Computed values

Formula & Symmetry & Theory & Result \\
\hline
C10H8N14Zn & P-1 & r2SCAN+SOC & valence spin splitting 0.00 meV; valence spin splitting coefficient α 0.00 eV Å; conduction spin splitting 0.00 meV; conduction spin splitting coefficient α 0.00 eV Å \\
V6MnFe & #123 & r2SCAN & volume 12.7 Å³/atom \\
CsI3 (cesium triiodide) & #62 & r2SCAN+rVV10 & distance to the next valence band 0.00 eV \\
Ba5In2 & #15 & r2SCAN & electrons per atom (filled shells, Ba 5p) 6.0; band centre from the Fermi level (filled shells, Ba 5p) -14.36 eV; electrons per atom (filled shells, In 5s) 1.7; band centre from the Fermi level (filled shells, In 5s) -4.75 eV; electrons per atom (filled shells, In 5p) 3.5; band centre from the Fermi level (filled shells, In 5p) -0.59 eV \\
FeAl4 & #15 & r2SCAN & mean Bader charge (Fe) -5.72 e; mean Bader charge (Al) 1.43 e \\
GeSiON2 & Cm & r2SCAN & distance to the next valence band 0.36 eV \\
monoclinic lithium iron silicate & #14 & r2SCAN+U & electron density of states mass 0.74 m_e; effective density of conduction states at 300 K 1.6e+19 per cm³; distance to the next conduction band of its spin 0.33 eV; hole density of states mass 27 m_e; effective density of valence states at 300 K 3.5e+21 per cm³; distance to the next valence band of its spin 0.00 eV \\
Mn2Pd9Ga & #123 & r2SCAN & net magnetic moment 0.82 μB/atom \\